| Formula | Symmetry | Functional | Cell volume per atom [A^3/atom] |
|---|---|---|---|
| MoRe2O9 | P4/mmm | GGA-PBEsol | 13 |